DFT results

compound	system	method	remark	layer-averaged reaction energy per molecule [eV]
clean c-TaN(100), distorted	full inhibitor layer of trimethoxy(propyl)silane (bound by Si(nPr)(OMe)3 → SiC6H15O3* + ½ H2), supercell area 1.54 nm², surface density 1.3 molecules per nm²	rev-vdW-DF2//r2SCAN+rVV10	r2SCAN+rVV10 missed its lab check on layers' densities and losses; its electronic state is in doubt	-2.48
bare NiAl(110)	full inhibitor layer of butanethiol (bound by BuSH → C4H9S* + ½ H2), 0.92 nm² cell, 6.5 molecules per nm²	rev-vdW-DF2//r2SCAN+rVV10	r2SCAN+rVV10 missed its lab check on layers' densities and losses	-1.16